DFT results

Calculations on a single Cu adatom on W(110) with r2SCAN+rVV10 yield a nearest W neighbor distance in the transition-state geometry of the most favorable hop of 2.48 Å, a height above the topmost atom of the clean surface at the saddle point of the lowest-barrier hop of 2.03 Å, a Bader charge at the saddle point for the most favorable hop of -0.18 e and a size of the adatom's Hirshfeld spin moment at the activated state of the easiest hop of 0.00 μB.